DFT results

rhombohedral Ni3Be2Si2 (R3m)
functional: r²SCAN
r2SCAN resistivity of a square wire of width 8 nm at 300 K: 18.6 μΩ cm

ScSe (P63/mmc)
functional: r²SCAN
r2SCAN resistivity of a square wire of width 8 nm at 300 K: 77.3 μΩ cm

cubic PdGa2 (Fm-3m)
functional: r²SCAN
r2SCAN resistivity of a square wire of width 8 nm at 300 K: 21.8 μΩ cm

trigonal Ti5B4C3 (P-3m1)
functional: r²SCAN
r2SCAN resistivity of a square wire of width 8 nm at 300 K: 40.8 μΩ cm

hexagonal Zr4B6S (P6_3/mmc)
functional: r²SCAN
r2SCAN resistivity of a square wire of width 8 nm at 300 K: 26.6 μΩ cm

cubic Sc8N7 (Fm-3m)
functional: r²SCAN
r2SCAN resistivity of a square wire of width 8 nm at 300 K: 54.6 μΩ cm

trigonal NbBe2C2 (P-3m1)
functional: r²SCAN
r2SCAN resistivity of a square wire of width 8 nm at 300 K: 35.3 μΩ cm

cubic Li2PdAu (Fm-3m)
functional: r²SCAN
r2SCAN resistivity of a square wire of width 8 nm at 300 K: 14.8 μΩ cm

tetragonal HfTiN2 (P4/mmm)
functional: r²SCAN
r2SCAN resistivity of a square wire of width 8 nm at 300 K: 24.9 μΩ cm

tetragonal zirconium diboride (I4_1/amd)
functional: r²SCAN
r2SCAN resistivity of a square wire of width 8 nm at 300 K: 70.4 μΩ cm

orthorhombic LaNb2B6 (Immm)
functional: r²SCAN
r2SCAN resistivity of a square wire of width 8 nm at 300 K: 34.7 μΩ cm

Rh2Zn3 (I4/mmm)
functional: r²SCAN
r2SCAN resistivity of a square wire of width 8 nm at 300 K: 21.2 μΩ cm

NiBeSi (Pnma)
functional: r²SCAN
r2SCAN resistivity of a square wire of width 8 nm at 300 K: 39.1 μΩ cm

tetragonal Sc2PS (P4/mmm)
functional: r²SCAN
r2SCAN resistivity of a square wire of width 8 nm at 300 K: 25.3 μΩ cm

Ω-U2Mo
functional: r²SCAN
r2SCAN resistivity of a square wire of width 8 nm at 300 K: 53.0 μΩ cm

Y5RhAu9 (I4mm)
functional: r²SCAN
r2SCAN resistivity of a square wire of width 8 nm at 300 K: 38.0 μΩ cm

cubic ScMgZn2 (Fm-3m)
functional: r²SCAN
r2SCAN resistivity of a square wire of width 8 nm at 300 K: 18.8 μΩ cm

orthorhombic SrCa2Al2Ge2 (Immm)
functional: r²SCAN
r2SCAN resistivity of a square wire of width 8 nm at 300 K: 45.6 μΩ cm

AgAuZn2 (Fm-3m)
functional: r²SCAN
r2SCAN resistivity of a square wire of width 8 nm at 300 K: 17.2 μΩ cm

tetragonal TiNb4MoSn2 (P-4m2)
functional: r²SCAN
r2SCAN resistivity of a square wire of width 8 nm at 300 K: 175.0 μΩ cm

tetragonal BaCu9Au4 (I4/mcm)
functional: r²SCAN
r2SCAN resistivity of a square wire of width 8 nm at 300 K: 28.2 μΩ cm

hexagonal V2MoN3 (P-62m)
functional: r²SCAN
r2SCAN resistivity of a square wire of width 8 nm at 300 K: 16.1 μΩ cm

cubic MoZn7 (Fm-3m)
functional: r²SCAN
r2SCAN resistivity of a square wire of width 8 nm at 300 K: 41.4 μΩ cm

TbB2C2 (P4/mbm)
functional: r²SCAN
r2SCAN resistivity of a square wire of width 8 nm at 300 K: 34.3 μΩ cm